Fe2Ni (C2/m) / DFT (r2SCAN) / number of electrons in occupied 3d states per Fe atom 6.7 / EF-referenced center of mass of the occupied Fe 3d partial DOS -2.91 eV / number of electrons in occupied 3d states per Ni atom 8.8 / EF-referenced center of mass of the occupied Ni 3d partial DOS -2.51 eV
Rb2Ag2NpSe4 (C2/m, no. 12) / r2SCAN+rVV10 / number of electrons in occupied 4p states per Rb atom 6.0 / barycentre of the filled part of the Rb 4p band referenced to the valence band edge Ev -11.11 eV / number of electrons in occupied 4d states per Ag atom 9.8 / barycentre of the filled part of the Ag 4d band referenced to the valence band edge Ev -3.82 eV / number of electrons in occupied 6d states per Np atom 2.3 / number of electrons in occupied 5f states per Np atom 4.0